DFT results

crystal  space group  system  theory  remark  result  lab value
2H-BaMnO3  P6_3/mmc, No. 194  -  r²SCAN+rVV10  -  total magnetic moment per atom 0.00 μ_B/atom  -
half-Heusler ScPtSb (100)  F-43m, No. 216  -  r2SCAN meta-GGA  -  molecular H2 adsorption energy (DFT, r2SCAN) -0.19 eV  -
CaMgMo6S8  P-1, No. 2  -  r²SCAN+rVV10  -  density 5.03 g cm⁻³; energy relative to competing phases 5 meV per atom; cohesive energy 5.13 eV per atom  -
NbMoInB2  Pmmn  -  r²SCAN+rVV10  -  density 7.84 g cm⁻³; energy relative to competing phases 20 meV per atom; cohesive energy 6.15 eV per atom; total DOS at the Fermi energy 0.35 per eV per atom  -
Sn2Se3  P2_1/m, No. 11  -  r²SCAN+rVV10  -  density 5.84 g cm⁻³; energy relative to competing phases 33 meV per atom; cohesive energy 3.43 eV per atom; total DOS at the Fermi energy 0.19 per eV per atom  -
La3GaC  Pnma, No. 62  -  DFT (PBEsol)  -  enthalpy of formation -0.27 eV per atom  -
MgHfN2  I4_1/amd, No. 141  -  r²SCAN+rVV10  -  K0 210 GPa  -
Tl3PO4  P6_3, No. 173  -  r²SCAN+rVV10  -  K0 19 GPa  -
Li2As7Te12  Cm, No. 8  -  r2SCAN meta-GGA  -  total magnetic moment per atom 0.00 μ_B/atom  -
Rh3ZnGeTe (001)  P4/nmm, No. 129  -  r2SCAN meta-GGA  -  work function 4.49 eV  -
SrLa2O4  Pnma, No. 62  -  HSE06 hybrid DFT  -  calculated E_gap 4.71 eV  -
Ga15Al16Si2As31  R3m, No. 160  -  HSEsol  -  mean atomic volume 22.4 Å³/atom  -
Y2TcO5  I4/m, No. 87  -  HSE06 hybrid DFT  -  calculated minimum direct band gap 2.00 eV; calculated band gap in the presence of spin-orbit coupling 1.87 eV  -
Cd5I8  P2/m  -  r²SCAN+rVV10  -  density 5.35 g cm⁻³; energy relative to competing phases 33 meV per atom; cohesive energy 2.03 eV per atom  -
PbTe15S7O52(SO4)  P1, No. 1  nonmagnetic calculation  r²SCAN+rVV10  -  density 4.76 g cm⁻³; cohesive energy 4.04 eV per atom  -
La2Se3  R-3c  -  HSE06 hybrid DFT  -  calculated E_gap 3.13 eV  La2Se3 (I-43d): band gap = 2.3 eV
Cs(H2S)(SeH)  Cm, No. 8  -  HSE06 hybrid DFT  -  enthalpy of formation -0.48 eV per atom  -
K2ZnSe2  Ibam, No. 72  -  r2SCAN meta-GGA  -  mean atomic volume 29.4 Å³/atom  -
Mg3Zn7F20  Cmmm  -  HSE06 hybrid DFT  -  calculated minimum direct band gap 6.62 eV  -
Ba2AlNbO6 (10-11)  P6_3mc, No. 186  -  r2SCAN meta-GGA  perhaps lowered by a distortion  γ_surf 1.20 J/m²  -
CdIn2GeN4  I-42m, No. 121  -  HSE06 with spin-orbit coupling where it matters, averaged at 300 K, over all directions  -  average hole effective mass (HSE06) 0.85 m0  -
NaB9As2P8  C222, No. 21  -  DFT (PBEsol)  -  mean atomic volume 12.8 Å³/atom  -
K6YZr4Se10  R-3m  -  r²SCAN+rVV10  -  enthalpy of formation -1.57 eV per atom  -
Mn2InSbO6  P-1  -  r²SCAN+U  -  density 5.85 g cm⁻³  -